Simulation summary

Calculations on an In_Cu center in CuTi2S4 in I41/amd, #141 (1 out of 4) with DFT (PBEsol) yield a unit-cell parameter a of 7.073 angstrom, a c of 9.942 angstrom, an average distance from the dopant site to its 4 nearest neighbors of 2.415 angstrom and a relative change in mean atomic volume of 3.316 %.
Calculations on LaFeSi in P4/nmm, #129 with r2SCAN meta-GGA yield a density of electronic states g(E) within roughly 0.4 eV on either side of the Fermi level of 0.768 states/eV per atom.
With r2SCAN meta-GGA, we obtain for the (010) surface of TaWO4 in Cmmm, #65 (7.0 Å thick layer) an E_surf of 1.4 J m-2.
With revTPSS, we obtain for a freestanding sheet of Bi2Sb2S3Te3 in C2/m, #12 (1L) an E_vac − E_VBM of 5.5 eV.